DFT results

| Crystal | Symmetry | Method | Anisotropy constant K in PBEsol [MJ/m³] | Anisotropy energy per magnetic atom in PBEsol [meV] | Orbital moment of the most magnetic atom in PBEsol [μB] |
|---|---|---|---|---|---|
| C1 Fe9 | #186 | PBEsol with spin-orbit coupling in second variation | 3.12 | 0.246 | 0.091 |